KScC2O6 in No. 148 by PBEsol → calculated lowest direct bandgap 3.821 eV
TiWP2 in No. 164 by MS2 → volume 14.6 Å3/atom
SrMo2Ge2C in No. 123 by r2SCAN → cell length a 4.220 Å, c 5.806 Å, crystal density 7.015 g/cc, average distance from each atom to its closest neighbor 2.399 Å, average distance from Ge to its 5 nearest neighbors 2.641 Å
Sc3GaPb in No. 221 by PBEsol → min. optical phonon freq. at Γ (imag. as negative) 60.91 cm-1
Sc2InAlN4 in C2/m by BEEF-vdW → bulk modulus B_0 188 GPa
SrMgSbH in No. 156 by LDA → calculated lowest direct bandgap 2.039 eV
MgCu2SiSe3Te in No. 8 by HSEsol+SOC → calculated bandgap 1.74 eV
SrMgPtSi2 in No. 22 by LDA → density of states within about 0.4 eV of the Fermi energy 0.363 states/eV per atom